single gas-phase pair of neutral Co and Ru atoms, lowest state found, referenced to the free atoms / scalar-relativistic MP2 (remark: not checked against measurements) / interatomic potential energy U(r) at r = 0.7 Å: 540.4 eV / interatomic potential energy U(r) at r = 0.8 Å: 303.0 eV / interatomic potential energy U(r) at r = 1.1 Å: 58.69 eV
single gas-phase pair of neutral Zn and Y atoms, lowest state found, referenced to the free atoms / scalar-relativistic ωB97M-V (remark: not checked against measurements) / interatomic potential energy U(r) at r = 0.6 Å: 1042.9 eV / interatomic potential energy U(r) at r = 0.7 Å: 571.0 eV / interatomic potential energy U(r) at r = 0.8 Å: 330.5 eV / interatomic potential energy U(r) at r = 0.9 Å: 202.4 eV / interatomic potential energy U(r) at r = 1 Å: 129.2 eV / interatomic potential energy U(r) at r = 1.1 Å: 84.66 eV
single gas-phase pair of neutral Na and Mg atoms, lowest state found, referenced to the free atoms / scalar-relativistic PBE0 (remark: not checked against measurements) / interatomic potential energy U(r) at r = 2.4 Å: 0.589 eV / interatomic potential energy U(r) at r = 2.6 Å: 0.210 eV / interatomic potential energy U(r) at r = 2.8 Å: -0.013 eV / interatomic potential energy U(r) at r = 3 Å: -0.131 eV
an isolated pair of neutral B and C atoms, lowest electronic state found, relative to the separate atoms / scalar-relativistic ωB97M-V (remark: not checked against measurements) / interatomic potential energy U(r) at r = 0.25 Å: 505.7 eV / interatomic potential energy U(r) at r = 0.3 Å: 336.7 eV / interatomic potential energy U(r) at r = 0.35 Å: 233.6 eV / interatomic potential energy U(r) at r = 0.4 Å: 168.3 eV / interatomic potential energy U(r) at r = 0.45 Å: 125.4 eV / interatomic potential energy U(r) at r = 0.5 Å: 96.02 eV
single gas-phase pair of neutral S and Mo atoms, lowest state found, referenced to the free atoms / scalar-relativistic PBE0 (remark: not checked against measurements) / interatomic potential energy U(r) at r = 0.2 Å: 12030.0 eV / interatomic potential energy U(r) at r = 0.25 Å: 7362.8 eV / interatomic potential energy U(r) at r = 0.3 Å: 4832.4 eV / interatomic potential energy U(r) at r = 0.35 Å: 3364.8 eV / interatomic potential energy U(r) at r = 0.4 Å: 2396.6 eV / interatomic potential energy U(r) at r = 0.45 Å: 1706.6 eV
single gas-phase pair of neutral C and Os atoms, lowest state found, referenced to the free atoms / scalar-relativistic r2SCAN (remark: not checked against measurements) / interatomic potential energy U(r) at r = 0.5 Å: 691.3 eV / interatomic potential energy U(r) at r = 0.6 Å: 382.4 eV / interatomic potential energy U(r) at r = 0.7 Å: 216.9 eV
an isolated pair of neutral Cr and Br atoms, lowest electronic state found, relative to the separate atoms / scalar-relativistic LDA (remark: not checked against measurements) / interatomic potential energy U(r) at r = 1.2 Å: 44.89 eV / interatomic potential energy U(r) at r = 1.3 Å: 27.86 eV / interatomic potential energy U(r) at r = 1.4 Å: 16.84 eV / interatomic potential energy U(r) at r = 1.5 Å: 9.436 eV / interatomic potential energy U(r) at r = 1.6 Å: 4.424 eV / interatomic potential energy U(r) at r = 1.8 Å: -1.085 eV
single gas-phase pair of neutral Ge and Ta atoms, lowest state found, referenced to the free atoms / scalar-relativistic r2SCAN (remark: not checked against measurements) / interatomic potential energy U(r) at r = 0.35 Å: 8112.1 eV / interatomic potential energy U(r) at r = 0.4 Å: 5484.0 eV / interatomic potential energy U(r) at r = 0.45 Å: 3843.9 eV / interatomic potential energy U(r) at r = 0.5 Å: 2763.1 eV / interatomic potential energy U(r) at r = 0.6 Å: 1466.9 eV / interatomic potential energy U(r) at r = 0.7 Å: 801.8 eV
single gas-phase pair of neutral Kr and Rb atoms, lowest state found, referenced to the free atoms / scalar-relativistic MP2 (remark: not checked against measurements) / interatomic potential energy U(r) at r = 0.7 Å: 677.0 eV / interatomic potential energy U(r) at r = 0.8 Å: 425.9 eV / interatomic potential energy U(r) at r = 0.9 Å: 283.6 eV / interatomic potential energy U(r) at r = 1 Å: 194.5 eV / interatomic potential energy U(r) at r = 1.1 Å: 135.4 eV / interatomic potential energy U(r) at r = 1.2 Å: 96.17 eV
single gas-phase pair of neutral Br and W atoms, lowest state found, referenced to the free atoms / scalar-relativistic PBE0 (remark: not checked against measurements; lacks spin-orbit coupling, which matters here) / interatomic potential energy U(r) at r = 1.1 Å: 132.9 eV / interatomic potential energy U(r) at r = 1.2 Å: 86.37 eV / interatomic potential energy U(r) at r = 1.3 Å: 55.23 eV / interatomic potential energy U(r) at r = 1.4 Å: 35.09 eV / interatomic potential energy U(r) at r = 1.5 Å: 21.80 eV / interatomic potential energy U(r) at r = 1.6 Å: 12.80 eV
single gas-phase pair of neutral Se and Ru atoms, lowest state found, referenced to the free atoms / scalar-relativistic PBE0 (remark: not checked against measurements) / interatomic potential energy U(r) at r = 1.3 Å: 39.78 eV / interatomic potential energy U(r) at r = 1.4 Å: 23.51 eV / interatomic potential energy U(r) at r = 1.5 Å: 13.23 eV / interatomic potential energy U(r) at r = 1.6 Å: 6.762 eV / interatomic potential energy U(r) at r = 1.8 Å: -0.165 eV / interatomic potential energy U(r) at r = 2 Å: -2.869 eV
single gas-phase pair of neutral C and F atoms, lowest state found, referenced to the free atoms / scalar-relativistic PBE0 (remark: not checked against measurements) / interatomic potential energy U(r) at r = 0.25 Å: 839.7 eV / interatomic potential energy U(r) at r = 0.3 Å: 583.6 eV / interatomic potential energy U(r) at r = 0.35 Å: 420.5 eV / interatomic potential energy U(r) at r = 0.4 Å: 301.0 eV / interatomic potential energy U(r) at r = 0.45 Å: 213.6 eV / interatomic potential energy U(r) at r = 0.5 Å: 150.4 eV